InAlPAs in R3m, +3% biaxial strain in the (0001) plane, other dimensions held by GFN1-xTB (tight binding) => energy relative to the unstrained cell 17.87 meV/atom, mean in-plane stress, positive in tension 3.789 GPa
Nb-W-Mo compound NbW2Mo3 in No. 12, -1.6% biaxial strain in the (001) plane by PET-MAD-S 1.6 (machine-learned potential) => energy relative to the unstrained cell 9.169 meV/atom, mean in-plane stress, positive in tension -5.785 GPa
tungsten(IV) selenide, 2D sheet, +2.4% biaxial strain in its plane by LDA => energy relative to the unstrained cell 15.71 meV/atom, mean in-plane stress, positive in tension 3.432 N/m
tin hafnium sulfide SnHfS3 in No. 62, -3% uniaxial strain along [010] by SevenNet-l3i5 (machine-learned potential) => energy relative to the unstrained cell 5.676 meV/atom, uniaxial stress, positive in tension -2.444 GPa